| Formula | Space group | System | Method | ¹³C hyperfine tensor eigenvalue with the smallest absolute value [MHz] | Intermediate-magnitude principal value of the ¹³C hyperfine tensor [MHz] | Largest-magnitude principal value of the ¹³C hyperfine tensor [MHz] | Core contribution to A_iso(¹³C) [MHz] |
|---|---|---|---|---|---|---|---|
| C | Fd-3m | As on C's site next to interstitial C, charge +2, spin 1/2, about Cs symmetry, nucleus: C with 4 C at 1.35 to 1.55 Å, 2.3 Å from the atom with the most spin | HSE | 30.6 | 31.1 | 41.6 | -2.62 |
| 4H-silicon carbide | - | pair made of N incorporated on the C sublattice and Mg incorporated on the Si sublattice (N_C–Mg_Si), 4H polytype, charge +1, spin 1, on the hexagonal site of C and the quasi-cubic site of Si, about Cs symmetry, nucleus: C with 3 Si at 1.85 to 1.86 Å and 1 Mg at 2.14 Å, 3.4 Å from the atom with the most spin | HSE | 2.18 | 3.47 | 52.6 | -19.6 |